amorphous Si3N4 with surface densities of 4.3 NH2 and 4.3 NH per nm², reaction [C6H4N3]* + HfCp(NMe2)3 → NMe2* + [C6H4N3]Hf(C5H5)(NMe2)2 (HfCp(NMe2)3 = (cyclopentadienyl)tris(dimethylamido)hafnium) at a full inhibitor layer of benzotriazole (bound by benzotriazole + NH2* → C6H4N3* + NH3; 3.4 per nm²), less one molecule per cell,, 1.16 nm² periodic slab, gas held at 10 Pa by transition-state theory on HSE06-D3(BJ)//r2SCAN+rVV10 (remark: not checked against measurements; its edge-sharing tetrahedra may be unusually reactive; one patch of a glass that a learned potential made; the slab has a lower form; with estimated vibrations) => base-10 logarithm of the unimolecular rate constant from the adsorbed state in s⁻¹ at 250 °C -15.3
amorphous SiO2 with 4.1 OH per nm², reaction O-H* + Ru(PhEt)(Et-chd) → O-Ru(Et-chd)(PhEt·H)* (Ru(PhEt)(Et-chd) = (1-ethyl-1,4-cyclohexadiene)(ethylbenzene)ruthenium), 1.45 nm² cell, gas at 10 Pa by transition-state theory on rev-vdW-DF2//r2SCAN+rVV10 (remark: this method missed its lab check on sticking probabilities; a lower path may exist; an approximate top, which may be no true saddle; one patch of a glass that a learned potential made; the adsorbed and transition states count from slightly different forms of the surface; the slab has a lower form; with estimated vibrations) => base-10 logarithm of the unimolecular rate constant from the adsorbed state in s⁻¹ at 250 °C 1.4
a-Al2O3 surface terminated by OH (7.2 nm⁻²), with Ru(dmbd)(CO)2 chemisorbed through loss of CO from Ru(dmbd)(CO)3, reaction Ru(dmbd)(CO)2* + H2 → RuH(CO)2(dmbd·H)*, 1.11 nm² periodic slab, gas held at 10 Pa by transition-state theory on HSE06-D3(BJ)//r2SCAN+rVV10 (remark: not checked against measurements; a higher saddle may lie on the way; an unconfirmed saddle; from a constrained structure, not a true saddle; one patch of a glass that a learned potential made; the slab has a lower form) => base-10 logarithm of the unimolecular rate constant from the adsorbed state in s⁻¹ at 250 °C 1.4
bare Ru(0001), reaction Hf(NEtMe)4 → Hf(NEtMe)3* + NEtMe* (Hf(NEtMe)4 = tetrakis(ethylmethylamido)hafnium) at a full inhibitor layer of trimethoxy(propyl)silane (bound by Si(nPr)(OMe)3 → SiC6H15O3* + ½ H2; 1.9 per nm²), 1.57 nm² cell, gas at 10 Pa by transition-state theory on optB88-vdW//r2SCAN+rVV10 (remark: not checked against measurements; the inhibitors move aside, over an unknown barrier; with estimated vibrations) => base-10 logarithm of the unimolecular rate constant from the adsorbed state in s⁻¹ at 250 °C -15.6
amorphous HfO2 with 6.7 OH/nm², reaction triazole → C2H2N3* + H* (by N-H scission; triazole = 1,2,4-triazole), 1.19 nm² periodic slab, gas held at 10 Pa by transition-state theory on rev-vdW-DF2//r2SCAN+rVV10 (remark: this method missed its lab check on sticking probabilities; one patch of a glass that a learned potential made; with estimated vibrations) => base-10 logarithm of the unimolecular rate constant from the adsorbed state in s⁻¹ at 250 °C 9.9